Calculated properties

With PBE+D3(BJ), we obtain for Bi6Sb2AsPO8Cl2 (P1) (remark: doubtful: it includes the strain energy of another functional's geometry) an alloy formation enthalpy from the Cm parent compounds Bi₃SbPO₄Cl and Bi₃SbAsO₄Cl of 0.805 meV per atom.